Computed values

Crystal	Space group	Functional	Remark	Mixing energy relative to HgCoS2 and CuCoS2 in the R-3m structure [meV atom⁻¹]
Co4Hg3CuS8	R-3m, No. 166	PBEsol	doubtful: the cell and its end members may not have kept one structure	20.84
CuHgCo2S4	P2/m	HSE06	doubtful: it includes the strain energy of another functional's geometry	43.67